Within PET-MAD-S 1.6 (machine-learned potential), lithium replacing zinc (site 3 of 3) in SrZn3 (#12) (1 in 27) is found to have a substitution energy of 0.11 eV.
Within DFT-PBEsol, Co2Ge2VW (#31) is found to have a volume of 12.7 Å³ per atom.